Task: estimate the DFT (PBEsol) result for ordered Ga0.75In0.25Sb in P-43m, cubic (remark: doubtful).
Answer: Voigt–Reuss–Hill shear modulus 22.66 GPa, polycrystalline Young's modulus (Hill) 58.85 GPa, C11 71.18 GPa, C12 37.42 GPa, C44 27.60 GPa and VRH Poisson's ratio 0.298

Q: What does r2SCAN+SOC give for intermetallic SnAu in P6_3/mmc, hexagonal (remark: doubtful)?
A: The mean carrier speed at the Fermi energy is 8.303 10⁵ m/s.

Measurements on GaSb (F-43m) find a band gap of 0.67 eV (zincblende, 300 K).
Q: What does revTPSS give for zinc-blende GaSb in F-43m?
A: The computed minimum direct band gap is 0.182 eV.

Q: What does MACE-MPA-0 (machine-learned potential) give for intermetallic Ni3Pd in P-6m2, hexagonal?
A: The Voigt–Reuss–Hill shear modulus is 76.62 GPa, the polycrystalline Young's modulus (Hill) is 203.2 GPa, the C11 is 314.5 GPa, the C12 is 163.2 GPa, the C13 is 118.8 GPa and the C33 is 321.4 GPa.

Task: estimate the optB86b-vdW result for the palladium ruthenium nickel germanide Pd2RuNiGe2 in P-6m2, hexagonal (remark: doubtful: it includes the strain energy of another functional's geometry).
Answer: formation enthalpy -0.24 eV/atom

Q: What does DFT (PBEsol) give for the tungsten arsenide W2As3 in C2/m, monoclinic?
A: The atomic volume is 17.1 Å³ per atom.

Q: What does DFT (PBE) give for Ga4ISe2S in Cm, monoclinic (remark: doubtful)?
A: The crystallographic density Dx is 4.365 g/cm³, the unit-cell parameter c is 8.336 Å, the conventional unit cell angle β is 131.8 deg and the average first-shell bond length around the Ga site is 3.303 Å.

Task: estimate the DFT (PBEsol) result for intermetallic TaWMo6 in Pm, monoclinic (biaxially strained by +1% in the (001) plane).
Answer: density of states N(E) averaged over approximately EF ± 0.2 eV 0.549 states/eV per atom, strain energy per atom 3.855 meV per atom and average in-plane stress (σxx + σyy)/2 (tensile > 0) 4.292 GPa

Task: estimate the RPBE result for ordered InP0.5Sb0.5 in P3m1, trigonal.
Answer: atomic volume 32.7 Å³ per atom

Q: What does rSCAN give for the hafnium tantalum boride HfTaB2 in P4/mmm, tetragonal (remark: doubtful: it includes the strain energy of another functional's geometry)?
A: The formation enthalpy is -0.63 eV/atom.

Q: What does DFT (PBEsol) give for ordered CuGa0.5Al0.5O2 in P-3m1, trigonal?
A: The Voigt–Reuss–Hill shear modulus is 70.38 GPa, the polycrystalline Young's modulus (Hill) is 186.1 GPa, the C11 is 267.3 GPa, the C12 is 83.86 GPa and the C13 is 102.8 GPa.

Q: What does rev-vdW-DF2 give for Sc2GeTe4 in R3m, rhombohedral?
A: The unit-cell edge length a is 4.076 Å, the unit-cell parameter c is 42.16 Å, the crystallographic density Dx is 5.528 g/cm³, the avg. NN distance rNN is 2.852 Å, the minimum first-shell distance around Ge is 2.789 Å and the first-shell Ge bond distance (max.) is 2.789 Å.

Task: estimate the optB86b-vdW result for the lead bismuth ruthenium oxide PbBi2RuO6 in Pmm2, orthorhombic (12 GPa).
Answer: computed electronic band gap 0.00 eV

Q: What does rev-vdW-DF2 give for the tungsten platinum selenide WPtSe4 in Pmn2_1, orthorhombic (using the WSnSe4 cell parameters)?
A: The avg. NN distance rNN is 2.566 Å and the mean distance between the platinum site and the 6 closest atoms is 2.589 Å.

Task: estimate the SCAN result for Ag2PbAsI in P3m1, trigonal.
Answer: formation enthalpy -0.15 eV/atom

Q: What does PET-OMat-S (machine-learned potential) give for the magnesium rhenium sulfide MgReS4 in P2/m, monoclinic (remark: without LO-TO splitting)?
A: The highest optical phonon frequency at Γ is 358 cm^-1.